Calculated properties

When Ru(CH3)Cp(CO)2 adsorbed on Ru(0001) precovered with 6.3 CH3 per nm² (in-plane cell area 1.59 nm²) is calculated with r2SCAN+rVV10//rev-vdW-DF2 (remark: the same calculation in rev-vdW-DF2 missed its lab check on clean surfaces; the layer rearranges into a higher form than its reference, and a lower one may exist; the search may have missed a lower arrangement of the layer), the E_ads (negative if bound) is -1.62 eV.
We ran rev-vdW-DF2 on single-atom F adsorbate on the Ir(100) facet (remark: this method missed its lab check) and found that its E_ads (negative if bound) is -3.89 eV and its formation energy referenced to gas-phase HF and H₂ is 0.00 eV.